{"formula": "ZrV2Se4", "sg": "Cm", "xc": "r2SCAN+rVV10", "V/N [Å3/atom]": 20.8}
{"formula": "Ti6Ga2C", "sg": "P4/mmm", "xc": "r²SCAN", "V/N [Å3/atom]": 15.2}
{"formula": "ScZnGa2", "sg": "P4/mmm", "xc": "LDA", "V/N [Å3/atom]": 15.6}
{"formula": "TaMoO4", "sg": "Cmmm", "xc": "r2SCAN+U", "V/N [Å3/atom]": 12.0}
{"formula": "Ag4Hg3Sn2Se9", "sg": "P1", "xc": "r²SCAN", "V/N [Å3/atom]": 27.9}
{"formula": "Zr5N6", "sg": "C2/m", "xc": "LDA", "V/N [Å3/atom]": 12.4}
{"formula": "Zr3Fe4Si4", "sg": "Immm", "case": "non-spin-polarized", "xc": "r²SCAN", "V/N [Å3/atom]": 14.1}
{"formula": "In2BiP", "sg": "I-42d", "xc": "r²SCAN", "V/N [Å3/atom]": 31.4}